Calculated properties

Calculations on GaAl2As2Sb [I-4m2] (+1.5% uniaxial strain along [100]) with PET-OMat-S (machine-learned potential) yield an energy relative to the unstrained cell of 1.600 meV/atom and a uniaxial stress, positive in tension of 1.312 GPa. With WC, we obtain for ordered Hf0.25Ti0.75C [#221] (remark: doubtful: it includes the strain energy of another functional's geometry) an energy of formation of -0.96 eV/atom. Calculations on Zr3Te2Se [#155] with HSE06 (remark: without LO-TO splitting) yield a top optical phonon of 240 cm-1. With SevenNet-l3i5+D3(BJ) (machine-learned potential), we obtain for ordered Cs0.5Rb0.5SbF4 [#5] (remark: doubtful: it relaxed to a cell whose proportions differ from the given one's by over 8%; without LO-TO splitting) a top optical phonon of 541 cm-1.